Calculated properties

We ran r²SCAN shifted to the HSE06 gap on Na4CaU3N8 (R-3m) and found that its RI (long-wavelength limit) is 2.53, its electronic dielectric constant is 6.40, its 589 nm refractive index is 2.74, its optical anisotropy Δn in the long-wavelength limit is 0.498, its Δn at 589 nm is 0.628 and its E<sub>onset</sub> (direct absorption, α = 1/μm) is 2.86 eV.
We ran r²SCAN+U shifted to the HSE06 gap on RbFePaO<sub>4</sub> (Imma) and found that its RI (long-wavelength limit) is 1.92, its electronic dielectric constant is 3.70, its 589 nm refractive index is 1.97, its optical anisotropy Δn in the long-wavelength limit is 0.131, its Δn at 589 nm is 0.137 and its Abbe coefficient is 27.
We ran r²SCAN shifted to the HSE06 gap on Cs<sub>2</sub>RbHgF<sub>5</sub> (Immm) and found that its RI (long-wavelength limit) is 1.55, its electronic dielectric constant is 2.39, its 589 nm refractive index is 1.56, its optical anisotropy Δn in the long-wavelength limit is 0.020, its Δn at 589 nm is 0.024 and its Abbe coefficient is 51.
We ran r²SCAN shifted to the HSE06 gap + SOC on CsHIF<sub>7</sub> (P-1) and found that its RI (long-wavelength limit) is 1.55, its electronic dielectric constant is 2.41, its 589 nm refractive index is 1.57, its optical anisotropy Δn in the long-wavelength limit is 0.075, its Δn at 589 nm is 0.079 and its Abbe coefficient is 44.